First-principles data

Within PBEsol, the point defect Ga(In) in Mg2Ag2In intermetallic (P4/mbm) (1 out of 6) (remark: doubtful) is found to have a mean density of states in a window of roughly ±0.4 eV centred on EF of 0.271 states/eV per atom.

The point defect Te(Br) in Ca4N2BrI (R-3m) (1 out of 4) was studied in r2SCAN (remark: doubtful: the moment doesn't fit the electron count, so bands are partly filled on this k-mesh), where its total spin magnetic moment of the cell equals 0.775 μB and its highest spin magnetic moment among all atomic sites equals 0.172 μB.